Simulation summary

r2SCAN meta-GGA run on CeNiP (P63/mmc, #194) finished: colour CIELAB (L*) = 74, colour CIELAB (a*) = -3, colour CIELAB (b*) = 6, colour CIELAB (C*) = 6
r2SCAN meta-GGA run on Hf4NS5 (C2/m, #12) finished: colour CIELAB (L*) = 74, colour CIELAB (a*) = -1, colour CIELAB (b*) = 9, colour CIELAB (C*) = 9